| compound | symmetry | functional | electron effective mass [m0] |
|---|---|---|---|
| triclinic C<sub>14</sub>H<sub>14</sub>F<sub>2</sub>N<sub>2</sub>NiO<sub>10</sub>S<sub>2</sub> | P-1, No. 2 | r2SCAN+rVV10 | 4.00 |
| orthorhombic potassium chlorite | Cmcm, No. 63 | DFT (r2SCAN) | 1.20 |